First-principles data

hexagonal CaCdAsH in P6_3mc, no. 186 | MS-B86bl | electron effective mass 0.14 m_e
orthorhombic Zn2CdTe3 in Cmc2_1, no. 36 | r2SCAN (remark: without LO-TO splitting) | highest zone-center phonon 178 cm-1